1. CrNi14Si (P4/mmm): r2SCAN + SOC magnetocrystalline anisotropy energy 0.0058 meV per magnetic atom
2. orthorhombic AuCaSi₃Sr (Fmmm), 197Au Mössbauer spectrum: r²SCAN ΔEQ(Au) 4.06 mm/s, gold electric field gradient (Vzz) 38.2 ×10²¹ V/m², asymmetry parameter of the electric field gradient at Au 0.12
3. cubic Co₄Cu₃MgO₁₂ (Im3̄): HSE maximum absolute site-projected moment within Co spheres 1.05 μ_B
4. δ-B₃BiO₆, electrons: HSE06 + SOC Seebeck coefficient at 900 K and a carrier concentration of 1e+18 cm⁻³ -722 μV K⁻¹, Seebeck coefficient at 900 K and a carrier concentration of 1e+19 cm⁻³ -524 μV K⁻¹, Seebeck coefficient at 900 K and a carrier concentration of 1e+20 cm⁻³ -327 μV K⁻¹, Seebeck coefficient at 900 K and a carrier concentration of 1e+21 cm⁻³ -143 μV K⁻¹
5. rhombohedral As₂Au₃K₂Rb (R3̄m): r2SCAN+rVV10 gold electric field gradient (Vzz) -44.5 ×10²¹ V/m², asymmetry parameter of the electric field gradient at Au 0.15, absolute value of eQV_zz/h at the gold nucleus 589 MHz, max. NQR freq. (Au) 296 MHz
6. tetragonal Cd₂MgTe₄Zn (I4̄), Mn_Mg, Δμ at the growth limit of lowest defect ΔHf: r2SCAN+rVV10 with HSE06 band edges defect formation energy at mid-gap 0.05 eV
7. rhombohedral O₁₂Tm₆U (R3̄), U_Tm: r2SCAN with HSE06 band edges (remark: further charges may be stable; 4f levels left out) (2+/+) level relative to the valence band maximum 2.37 eV, (2+/+) level's depth below the conduction band minimum 1.35 eV
8. monolayer BiI₃ stacked on monolayer PbI₂: r2SCAN+rVV10 with HSE06 band edges ΔEc (top layer relative to the bottom layer) -0.431 eV
9. cubic Br₆Cs₂Tc (Fm3̄m): r2SCAN + SOC m_orb(Tc) for M ∥ c 0.031 μ_B, m_orb(Br) for M ∥ c 0.003 μ_B, technetium orbital moment m_orb for S ∥ a 0.031 μ_B, bromine orbital moment m_orb for S ∥ a 0.003 μ_B
10. rhombohedral F₆LiPt (R3̄): r²SCAN Curie point 80 K, TMF 104 K, Curie–Weiss temperature 104 K, bandwidth of spin-wave excitations 76 meV, spin-wave exchange stiffness D 207 meV Å², exchange stiffness constant Aex 0.86 pJ/m
11. rhombohedral Ca₂In₁₇ (R3̄m): r²SCAN energy above the hull (EAH) 50 meV atom⁻¹
12. Pb₂ZrTiO₆(100) [I4mm] [perovskite (110)]/Bi₂MoO₆(100) [Pca2₁] heterojunction: r2SCAN+rVV10 with HSE06 band edges ΔEv (film relative to the substrate) 0.39 eV, ΔEc (film relative to the substrate) 0.46 eV
13. hexagonal AlMnS₇Y₃ (P6₃): r²SCAN TMF 353 K, bandwidth of spin-wave excitations 37 meV, highest magnon speed 17 km/s
14. hexagonal As₂CuK₄Na (P6₃/mmc): r2SCAN+rVV10 shifted to the HSE06 gap 589 nm absorption coefficient due to k-conserving transitions 19 per μm, ideal PCE at 0.5 μm absorber thickness (direct transitions only) 16.9 %
15. calcite-type ScBO3 (R-3c), interstitial B: r2SCAN with HSE06 band edges (3+/+) level relative to the valence band maximum 3.74 eV, (3+/+) level's depth below the conduction band minimum 2.55 eV
16. tetragonal Co₂PdTa₂ (P4/mbm): r²SCAN TMF 207 K, bandwidth of spin-wave excitations 267 meV
17. Mg2In8Bi (P4/mmm): r²SCAN energy above the hull (EAH) 76 meV atom⁻¹
18. cristobalite-type AsBO₄, Oᵢ: r2SCAN with HSE06 band edges (3+/2+) level relative to the valence band maximum 0.56 eV
19. trigonal LaO₆Rh₂ (P3̄1m): r2SCAN + SOC m_orb(O) for M ∥ c 0.010 μ_B, O orbital moment for magnetization along [1 1̄ 0] 0.011 μ_B
20. tetragonal Ca₂Ge₃PtZn₄ (P4̄m2): r²SCAN platinum electric field gradient (Vzz) -10.5 ×10²¹ V/m², asymmetry parameter of the electric field gradient at Pt 0.00
21. tetragonal HgPb₄Se₅ (I4/mmm): r2SCAN+rVV10 mercury electric field gradient (Vzz) -14.8 ×10²¹ V/m², asymmetry parameter of the electric field gradient at Hg 0.00, absolute value of eQV_zz/h at the mercury nucleus 139 MHz, max. NQR freq. (Hg) 69.3 MHz
22. tetragonal Ga₅HfMn (P4/mmm): r2SCAN + SOC m_orb(Mn) for M ∥ c 0.023 μ_B, manganese orbital moment m_orb for S ∥ a 0.038 μ_B
23. SrAu4Te (F-43m), 197Au Mössbauer spectrum: r²SCAN ΔEQ(Au) -2.93 mm/s, gold electric field gradient (Vzz) -27.6 ×10²¹ V/m², asymmetry parameter of the electric field gradient at Au 0.00
24. tetragonal CrRhV₂ (P4/mmm): r²SCAN spin-wave exchange stiffness D 4180 meV Å², exchange stiffness constant Aex 34 pJ/m